cubic CrLaF<sub>6</sub> in Fm-3m by PBEsol+U → atomic volume 19.0 A^3/atom
trigonal In<sub>3</sub>Ag<sub>8</sub>Au in P3m1, neutral In<sub>Au</sub>, 48-site supercell by DFT-LDA (remark: doubtful) → DOS near E<sub>F</sub> (about ±0.4 eV) 0.258 states/eV per atom